First-principles data

Q: What does DD-PBE0 on HSE06 geometries give for the Sr(Hf)–Zr(Hf) complex in m-hafnium oxide (charge -1, spin 1/2, about C1 symmetry, nucleus: Hf with 7 O at 1.97 to 2.28 Å, 2.1 Å from the atom with the most spin) (remark: the isotropic part lacks core polarization)?
A: The A_iso(¹⁷⁷Hf) is -21.8 MHz and the ¹⁷⁷Hf anisotropic hyperfine parameter b (A∥ = a + 2b) is -1.07 MHz.

Q: What does r²SCAN on HSE06 geometries give for Cu(Hf) in zircon-type hafnium silicate (charge -2, spin 1/2, about C2v symmetry, nucleus: Hf with 8 O at 2.01 to 2.30 Å, 3.57 Å from the atom with the most spin, mean of 2 alike) (remark: hardly checked against measurements for such a metal; the isotropic part lacks core polarization)?
A: The A_iso(¹⁷⁷Hf) is -1.69 MHz and the ¹⁷⁷Hf anisotropic hyperfine parameter b (A∥ = a + 2b) is 0.07 MHz.